Calculated properties

r2SCAN+SOC run on weberite-type La₃NbO₇ (space group Pnma, orthorhombic), under biaxial strain of +2.4% in the (100) plane, other dimensions fixed (remark: doubtful) finished: directionally averaged hole effective mass (harmonic mean) = 3.376 m₀
PBEsol run on Al₄InGaP₄As₂ (space group Cm, monoclinic), under uniaxial strain of +3% in the [001] direction finished: directionally averaged hole effective mass (harmonic mean) = 0.235 m₀, strain energy per atom = 6.679 meV atom⁻¹, uniaxial stress (tension positive) = 3.306 GPa